[DFT (PBEsol)] gallium telluride (GaTe), 2D form: IP = 5.34 eV
[PBE+D3(BJ)] BiSb5Te9, 2D form, uniaxial ε = +2% along the shortest lattice translation: CBM depth below vacuum = 4.53 eV
[HSE06@PBE] bismuth indium telluride (BiInTe3), 2D form (remark: doubtful): IP = 4.61 eV
[DFT (PBEsol)] CoNi2Ge6 (Immm): DOS near EF (about ±0.2 eV) = 0.357 states/eV per atom
[DFT (PBE)] L12 Ag3Mg (remark: doubtful): DOS near EF (about ±0.2 eV) = 0.297 states/eV per atom
[HSE06 hybrid DFT] Bi5SbSe3Te3 (No. 156): calculated band gap = 0.00 eV
[DFT (PBEsol)] Al3As2Sb (No. 8), +3% equibiaxial strain in (001): atomic volume = 25.8 Å³ per atom
[HSE03] BN (No. 42): calculated band gap = 4.46 eV [experiment: BN (hexagonal, P63/mmc): band gap 6.4 eV (approximate)]
[PBE+D3(BJ)] zinc-blende AlN: calculated band gap = 3.32 eV [experiment: band gap 5.4 eV (zincblende, 298 K)]
[DFT (PBE)] rutile TiO2 (P42/mnm), +1.5% biaxial strain in the (001) plane: strain energy per atom = 4.671 meV atom⁻¹, average in-plane stress (σxx + σyy)/2 (tensile > 0) = 4.700 GPa, hole effective mass (harmonic mean over directions) = 9.181 m_e [experiment: unstrained TiO2 (anatase, I41/amd): hole mass 0.8 m_e (298 K)]
[DFT (PBE)] zirconium nitride (ZrN) (No. 225), using the TiN cell parameters: DOS near EF (about ±0.2 eV) = 0.257 states/eV per atom, Fermi velocity averaged over the Fermi surface = 12.23 10⁵ m/s
[RPBE] RhCoAl2 intermetallic (No. 123), +1.5% uniaxial deformation along [100] (remark: without LO-TO splitting): maximum zone-center phonon frequency (no LO-TO splitting) = 368 cm⁻¹
[HSE06 hybrid DFT] Hf3S5Se, 2D form, +1.5% equibiaxial in-plane strain: CBM depth below vacuum = 4.77 eV
[GFN1-xTB (tight binding)] In6PAs4Sb (No. 156), +2.4% [0001] uniaxial strain, lateral dimensions fixed: strain energy per atom = 4.222 meV atom⁻¹, applied uniaxial stress (σ > 0 for tension) = 1.972 GPa
[PET-OMAD-S (machine-learned potential)] Sn4SiGe3 (No. 8), +3% equibiaxial strain in (001): strain energy per atom = 12.87 meV atom⁻¹, average in-plane stress (σxx + σyy)/2 (tensile > 0) = 2.361 GPa
[SevenNet-l3i5 (machine-learned potential)] Eu3In2O5F2 (I4/mmm): bulk modulus K = 106 GPa
[DFT (PBE)] RuNiAl2 (P4/mmm), +1.6% biaxial strain in the (001) plane, other dimensions held: frequency of the lowest Γ-point optical mode (negative values denote imaginary frequencies) = 146.4 cm⁻¹
[MACE-MPA-0 (machine-learned potential)] Pt3In intermetallic (No. 221), using the Ag3In cell parameters: frequency of the lowest Γ-point optical mode (negative values denote imaginary frequencies) = 46.09 cm⁻¹
[vdW-DF] In2AsN (No. 115): calculated band gap = 0.00 eV
[DFT-LDA] copper oxide (CuO) (No. 64): DOS near EF (about ±0.4 eV) = 0.775 states/eV per atom
[DFT (PBE)] SiO2 (No. 139), +0.5% equibiaxial strain in (001): strain energy per atom = 0.406 meV atom⁻¹, average in-plane stress (σxx + σyy)/2 (tensile > 0) = 0.825 GPa
[PBE0@PBE] magnesium cadmium zinc sulfide (MgCdZn2S4) (No. 156), +1.5% uniaxial deformation along [11-20]: calculated min. direct gap = 3.276 eV
[DFT (PBEsol)] zirconium molybdenum silicide (ZrMoSi) (No. 189), at a pressure of 3 GPa: lattice parameter a = 6.988 angstrom, c lattice constant = 3.450 angstrom, mass density = 7.350 g/cm^3, mean nearest-neighbour (NN) spacing = 2.608 angstrom, mean bond length between the Mo site and its 12 nearest neighbours = 2.864 angstrom
[r2SCAN meta-GGA] MnFePd6 intermetallic (No. 123): ΔEf = -0.27 eV atom⁻¹